Computed values

| Crystal | System | Functional | Remark | Result |
|---|---|---|---|---|
| gas-phase reaction Ag(OtBu) → Ag + OtBu | - | CCSD(T)//PBE0-D3(BJ) | not checked against measurements | bond dissociation enthalpy at 298 K 199.3 kJ/mol |
| gas-phase reaction Bi(CF3)Cl2 → BiCl2 + CF3 | - | ωB97M(2)//PBE0-D3(BJ) | not checked against measurements | bond dissociation enthalpy at 298 K 187.7 kJ/mol |
| the gas-phase reaction Ta(NMe2)3 → Ta(NMe2)2 + NMe2 | - | PBE0-D3(BJ) | not checked against measurements | bond dissociation enthalpy at 298 K 349.7 kJ/mol; reaction entropy at 298 K and 1 bar 187 J/(mol K) |
| the gas-phase reaction BeF2 → BeF + F | - | r²SCAN-D4//PBE0-D3(BJ) | not checked against measurements | bond dissociation enthalpy at 298 K 675.3 kJ/mol |
| gas-phase reaction YCp3 → YCp2 + Cp | - | PBE0-D3(BJ) | not checked against measurements | bond dissociation enthalpy at 298 K 388.2 kJ/mol; reaction entropy at 298 K and 1 bar 227 J/(mol K) |
| gas-phase reaction AlHF2 → AlF2 + H | - | r²SCAN-D4//PBE0-D3(BJ) | not checked against measurements | bond dissociation enthalpy at 298 K 342.0 kJ/mol |
| gas-phase reaction TiCl4(NCMe) → TiCl4 + MeCN | NCMe: acetonitrile | PBE0-D3(BJ) | not checked against measurements | bond dissociation enthalpy at 298 K 35.0 kJ/mol; reaction entropy at 298 K and 1 bar 136 J/(mol K) |
| gas-phase reaction SeCl(OSiMe3) → SeCl + OSiMe3 | - | PBE0-D3(BJ) | not checked against measurements | bond dissociation enthalpy at 298 K 269.4 kJ/mol; reaction entropy at 298 K and 1 bar 162 J/(mol K) |
| gas-phase reaction SbEtCl2 → SbCl2 + Et | - | ωB97M-V//PBE0-D3(BJ) | - | bond dissociation enthalpy at 298 K 234.4 kJ/mol; Gibbs energy of reaction at 298 K and 1 bar 178 kJ/mol; Gibbs energy of reaction at 500 K and 1 bar 140 kJ/mol; Gibbs energy of reaction at 700 K and 1 bar 101 kJ/mol |
| gas-phase reaction InMe3(NCMe) → InMe3 + MeCN | NCMe: acetonitrile | r²SCAN-D4//PBE0-D3(BJ) | this method missed its lab check | bond dissociation enthalpy at 298 K 43.1 kJ/mol |
| gas-phase reaction WOBr4 → WBr4 + O | - | r²SCAN-D4//PBE0-D3(BJ) | not checked against measurements | bond dissociation enthalpy at 298 K 590.2 kJ/mol |
| gas-phase reaction GeCl3(OAc) → GeCl3 + OAc | - | PBE0-D3(BJ) | not checked against measurements | bond dissociation enthalpy at 298 K 341.6 kJ/mol; reaction entropy at 298 K and 1 bar 192 J/(mol K) |
| gas-phase reaction SiH(OMe)3 → Si(OMe)3 + H | - | PBE0-D3(BJ) | - | bond dissociation enthalpy at 298 K 385.7 kJ/mol; reaction entropy at 298 K and 1 bar 112 J/(mol K) |
| gas-phase reaction Al(SiMe3)3 → Al(SiMe3)2 + SiMe3 | - | r²SCAN-D4//PBE0-D3(BJ) | not checked against measurements | bond dissociation enthalpy at 298 K 252.2 kJ/mol |
| gas-phase reaction BH2I → BHI + H | - | PBE0-D3(BJ) | not checked against measurements | bond dissociation enthalpy at 298 K 416.4 kJ/mol; reaction entropy at 298 K and 1 bar 120 J/(mol K) |
| gas-phase reaction B(CF3)Cl2 → B(CF3)Cl + Cl | - | ωB97M-V//PBE0-D3(BJ) | not checked against measurements | bond dissociation enthalpy at 298 K 518.6 kJ/mol; Gibbs energy of reaction at 298 K and 1 bar 476 kJ/mol; Gibbs energy of reaction at 500 K and 1 bar 447 kJ/mol; Gibbs energy of reaction at 700 K and 1 bar 418 kJ/mol |
| gas-phase reaction InMe2Cl → InMeCl + Me | - | r²SCAN-D4//PBE0-D3(BJ) | not checked against measurements | bond dissociation enthalpy at 298 K 234.4 kJ/mol |
| the gas-phase reaction InCl3(NMe3) → InCl3 + NMe3 | - | r²SCAN-D4//PBE0-D3(BJ) | this method missed its lab check | bond dissociation enthalpy at 298 K 147.2 kJ/mol |
| gas-phase reaction RhH(PF3)4 → RhH(PF3)3 + PF3 | - | r²SCAN-D4//PBE0-D3(BJ) | not checked against measurements | bond dissociation enthalpy at 298 K 142.6 kJ/mol |
| the gas-phase reaction MgEt2 → MgEt + Et | - | ωB97M(2)//PBE0-D3(BJ) | not checked against measurements | bond dissociation enthalpy at 298 K 231.8 kJ/mol |
| gas-phase reaction SbCl3(SMe2) → SbCl3 + Me2S | - | CCSD(T)//PBE0-D3(BJ) | not checked against measurements | bond dissociation enthalpy at 298 K 36.7 kJ/mol |
| gas-phase reaction SiH3Me → SiH2Me + H | - | PBE0-D3(BJ) | - | bond dissociation enthalpy at 298 K 368.0 kJ/mol; reaction entropy at 298 K and 1 bar 127 J/(mol K) |
| gas-phase reaction CHCl3 → CCl3 + H | - | ωB97M-V//PBE0-D3(BJ) | - | bond dissociation enthalpy at 298 K 389.9 kJ/mol; Gibbs energy of reaction at 298 K and 1 bar 354 kJ/mol; Gibbs energy of reaction at 500 K and 1 bar 328 kJ/mol; Gibbs energy of reaction at 700 K and 1 bar 302 kJ/mol |
| the gas-phase reaction GaCl(NMe2)2 → Ga(NMe2)2 + Cl | - | ωB97M-V//PBE0-D3(BJ) | not checked against measurements | bond dissociation enthalpy at 298 K 443.8 kJ/mol; Gibbs energy of reaction at 298 K and 1 bar 403 kJ/mol; Gibbs energy of reaction at 500 K and 1 bar 375 kJ/mol; Gibbs energy of reaction at 700 K and 1 bar 347 kJ/mol |